DFT results

r2SCAN predicts that the (013) surface of MnPtAu [Imm2] has an E_surf of 1.34 J m⁻².

r2SCAN predicts that Be1 Cu5 Ge2 Hg2 Te10 [C2, #5] has a formation enthalpy of -0.16 eV atom⁻¹.

HSE06 gives Ba2 Ca1 O6 Te1 [Fm-3m, #225] a net spin moment of 0.00 μ_B/atom.

the study of a defect (r²SCAN+rVV10, against HSE06's band edges) gives antimony at the tellurium position in Al1 I1 Te1 [Pnma, #62] a ΔHf of the defect at EF = E_VBM + Eg/2 in its most favorable growth limit of 0.79 eV.